First-principles data

With DFT (r2SCAN), we obtain for Nb$_{2}$FeCaN$_{4}$ (space group Cmcm) an average Bader volume of Ca of 11.0 Å³, an average Bader volume of Fe of 8.9 Å³, an average Bader volume of Nb of 10.8 Å³ and an average Bader volume of N of 12.2 Å³.
Calculations on Pa$_{2}$MnTl$_{3}$S$_{6}$ (space group C2/m) with r²SCAN+rVV10 yield an average Bader volume of Tl of 29.0 Å³, an average Bader volume of Mn of 12.0 Å³, an average Bader volume of Pa of 20.3 Å³ and an average Bader volume of S of 26.6 Å³.